compound & space group & case & method & result \\
\hline
Si: the Si(001) surface with 4 O added, structure 404d50 & - & - & our DFT code (PBEsol) & energy change from the start 0.24 eV \\
MgPt2 & Fd-3m & - & LDA & E_form -0.52 eV/atom \\
CsPd3Pb5(0001) slab & P6/mmm & - & r2SCAN & surface energy 0.18 J m-2 \\
Ag3Al3(PO4)4 & P-1 & - & r2SCAN & E_form -2.28 eV/atom \\
alpha-cadmium orthotellurate & - & - & r2SCAN & E_form -1.31 eV/atom \\
H3C–Si–S–Si–OCH3 dimers & - & - & PBE & strain and steric energy penalty 0.98 eV per dimer \\
TaPt5Si & P4/mmm & - & r2SCAN & calculated energy band gap 0.00 eV \\
LAU-type GeO2 at 220 K and 1 bar & - & 10% Kr in Ar & VASP (PBE-TS) & selectivity factor 14.2 \\